{"formula": "In3Ga2P5", "sg": "R3m", "case": "+1.5% uniaxial strain along [11-20], other dimensions held", "xc": "GFN1-xTB (tight binding)", "strain energy per atom [meV atom⁻¹]": 1.866, "uniaxial stress (tension positive) [GPa]": 1.619}
{"formula": "rock-salt ScN", "sg": "Fm-3m", "case": "+3% uniaxial strain along [001], other dimensions held", "xc": "RPBE", "strain energy per atom [meV atom⁻¹]": 10.15, "uniaxial stress (tension positive) [GPa]": 8.724}
{"formula": "Ag3Pt", "sg": "Pm-3m", "case": "biaxial ε∥ = +1.5%, (001) plane", "xc": "EAM (force field)", "strain energy per atom [meV atom⁻¹]": 2.474, "half-trace of the in-plane stress tensor (compression negative) [GPa]": 1.572}
{"formula": "SSeZn2", "sg": "Pmn21", "case": "biaxial ε∥ = +0.8%, (010) plane", "xc": "Stillinger-Weber (force field)", "strain energy per atom [meV atom⁻¹]": 1.074, "half-trace of the in-plane stress tensor (compression negative) [GPa]": 1.008}
{"formula": "14H-silicon carbide", "sg": "P3m1", "case": "biaxial ε∥ = -3%, (10-10) plane", "xc": "GGA-PBEsol", "remark": "doubtful", "strain energy per atom [meV atom⁻¹]": 34.92}
{"formula": "Ta5NbN6", "sg": "Cm", "case": "+1% uniaxial strain along [100]", "xc": "r²SCAN", "strain energy per atom [meV atom⁻¹]": 1.580, "uniaxial stress (tension positive) [GPa]": 4.427}
{"formula": "hexagonal close-packed ruthenium", "case": "(10-10) biaxial strain, ε∥ = +3%, ε⊥ = 0", "xc": "EAM (force field)", "strain energy per atom [meV atom⁻¹]": 28.35, "half-trace of the in-plane stress tensor (compression negative) [GPa]": 14.83}
{"formula": "Hf3N5Zr2", "sg": "Immm", "case": "under uniaxial strain of -1.5% in the [010] direction", "xc": "PET-OMAD-S (machine-learned potential)", "strain energy per atom [meV atom⁻¹]": 4.572, "uniaxial stress (tension positive) [GPa]": -8.713}
{"formula": "sodium disilicate", "sg": "Ccc2", "case": "biaxial ε∥ = -0.5%, (001) plane", "xc": "MACE-MPA-0 (machine-learned potential)", "strain energy per atom [meV atom⁻¹]": 0.336, "half-trace of the in-plane stress tensor (compression negative) [GPa]": -0.761}
{"formula": "MgO6Zn5", "sg": "P3m1", "case": "(0001) biaxial strain, ε∥ = +2%, ε⊥ = 0", "xc": "PET-OMat-S (machine-learned potential)", "strain energy per atom [meV atom⁻¹]": 8.656, "half-trace of the in-plane stress tensor (compression negative) [GPa]": 5.435}
{"formula": "ScGaN2", "sg": "P4/mmm", "case": "-1.6% uniaxial strain along [100]", "xc": "r²SCAN", "strain energy per atom [meV atom⁻¹]": 3.495, "uniaxial stress (tension positive) [GPa]": -6.560}
{"formula": "GaIn3N4", "sg": "P3m1", "case": "(10-10) biaxial strain, ε∥ = +3.6%, ε⊥ = 0", "xc": "CHGNet 0.3.0 (machine-learned potential)", "strain energy per atom [meV atom⁻¹]": 28.72, "half-trace of the in-plane stress tensor (compression negative) [GPa]": 7.729}
{"formula": "Cu4InGa3O8", "sg": "P-3m1", "case": "+3% biaxial strain in the (0001) plane", "xc": "GGA-PBE", "strain energy per atom [meV atom⁻¹]": 13.55, "half-trace of the in-plane stress tensor (compression negative) [GPa]": 5.954}
{"formula": "AlGa2In3P6", "sg": "P3m1", "case": "biaxial ε∥ = -2.4%, (0001) plane", "xc": "GFN1-xTB (tight binding)", "strain energy per atom [meV atom⁻¹]": 12.27, "half-trace of the in-plane stress tensor (compression negative) [GPa]": -3.494}
{"formula": "O9Pb3SnTi2", "sg": "Pm", "case": "under uniaxial strain of +1.6% in the [010] direction", "xc": "MACE-MPA-0 (machine-learned potential)", "strain energy per atom [meV atom⁻¹]": 1.309, "uniaxial stress (tension positive) [GPa]": 1.790}
{"formula": "Ge2NiTi", "sg": "Pmn21", "case": "(001) biaxial strain, ε∥ = -2.25%, ε⊥ = 0", "xc": "SevenNet-l3i5 (machine-learned potential)", "strain energy per atom [meV atom⁻¹]": 16.06, "half-trace of the in-plane stress tensor (compression negative) [GPa]": -8.396}
{"formula": "tetragonal perovskite barium titanate", "case": "biaxial ε∥ = +1%, (110) plane", "xc": "MACE-MPA-0+D3(BJ) (machine-learned potential)", "strain energy per atom [meV atom⁻¹]": 2.188, "half-trace of the in-plane stress tensor (compression negative) [GPa]": 2.619}
{"formula": "AsLi2O12SbSr6", "sg": "R-3", "case": "(11-20) biaxial strain, ε∥ = +1.6%, ε⊥ = 0", "xc": "GGA-PBEsol", "strain energy per atom [meV atom⁻¹]": 4.801, "half-trace of the in-plane stress tensor (compression negative) [GPa]": 3.448}
{"formula": "GeSi4", "sg": "R3m", "case": "under uniaxial strain of +1% in the [0001] direction", "xc": "SevenNet-0 (machine-learned potential)", "strain energy per atom [meV atom⁻¹]": 0.795, "uniaxial stress (tension positive) [GPa]": 1.172}
{"formula": "GeSi2N4", "sg": "Imma", "case": "-1.6% biaxial strain in the (001) plane", "xc": "GGA-PBEsol", "strain energy per atom [meV atom⁻¹]": 8.057, "half-trace of the in-plane stress tensor (compression negative) [GPa]": -9.153}
{"formula": "silica", "sg": "C2221", "case": "biaxial ε∥ = -3%, (100) plane", "xc": "r²SCAN", "strain energy per atom [meV atom⁻¹]": 9.380, "half-trace of the in-plane stress tensor (compression negative) [GPa]": -3.055}
{"formula": "CuPt-ordered InGaSb2", "sg": "R3m", "case": "+2% uniaxial strain along [11-20]", "xc": "GGA-PBEsol", "strain energy per atom [meV atom⁻¹]": 2.235, "uniaxial stress (tension positive) [GPa]": 1.140}
{"formula": "Al2AsP", "sg": "P3m1", "case": "+1.5% biaxial strain in the (10-10) plane", "xc": "SevenNet-0 (machine-learned potential)", "strain energy per atom [meV atom⁻¹]": 4.264, "half-trace of the in-plane stress tensor (compression negative) [GPa]": 2.049}
{"formula": "NiSi2", "sg": "Fm-3m", "case": "-2% uniaxial strain along [111]", "xc": "PET-OMAD-S (machine-learned potential)", "strain energy per atom [meV atom⁻¹]": 2.769, "uniaxial stress (tension positive) [GPa]": -3.316}
{"formula": "CuPt-ordered InGaAs2", "sg": "R3m", "case": "+1.2% biaxial strain in the (0001) plane", "xc": "PET-OMat-S (machine-learned potential)", "strain energy per atom [meV atom⁻¹]": 2.723, "half-trace of the in-plane stress tensor (compression negative) [GPa]": 1.328}
{"formula": "Nb3Ni4Si4W", "sg": "Pm", "case": "biaxial ε∥ = -2.4%, (001) plane", "xc": "PET-MAD-S 1.6 (machine-learned potential)", "strain energy per atom [meV atom⁻¹]": 17.72, "half-trace of the in-plane stress tensor (compression negative) [GPa]": -9.288}
{"formula": "BaF8Sr3", "sg": "R-3m", "case": "biaxial ε∥ = -0.5%, (0001) plane", "xc": "GGA-PBEsol", "strain energy per atom [meV atom⁻¹]": 0.452, "half-trace of the in-plane stress tensor (compression negative) [GPa]": -0.574}
{"formula": "Cu3Ru2", "sg": "R-3m", "case": "biaxial ε∥ = -1.5%, (0001) plane", "xc": "CHGNet 0.3.0 (machine-learned potential)", "strain energy per atom [meV atom⁻¹]": 5.463, "half-trace of the in-plane stress tensor (compression negative) [GPa]": -5.224}
{"formula": "C5Nb2TaW3", "sg": "Cm", "case": "(010) biaxial strain, ε∥ = +2%, ε⊥ = 0", "xc": "MACE-MPA-0 (machine-learned potential)", "strain energy per atom [meV atom⁻¹]": 16.60, "half-trace of the in-plane stress tensor (compression negative) [GPa]": 10.66}
{"formula": "Ga2PAs", "sg": "Pmn21", "case": "+1% biaxial strain in the (001) plane", "xc": "PET-OMat-S (machine-learned potential)", "strain energy per atom [meV atom⁻¹]": 1.522, "half-trace of the in-plane stress tensor (compression negative) [GPa]": 1.082}
{"formula": "AlAsINa", "sg": "Fmmm", "case": "(010) biaxial strain, ε∥ = +1%, ε⊥ = 0", "xc": "MACE-MPA-0+D3(BJ) (machine-learned potential)", "strain energy per atom [meV atom⁻¹]": 1.270, "half-trace of the in-plane stress tensor (compression negative) [GPa]": 0.762}
{"formula": "In2Ga2PSb3", "sg": "Amm2", "case": "+2.4% biaxial strain in the (001) plane, other dimensions held", "xc": "PET-OMat-S (machine-learned potential)", "strain energy per atom [meV atom⁻¹]": 10.31, "half-trace of the in-plane stress tensor (compression negative) [GPa]": 2.091}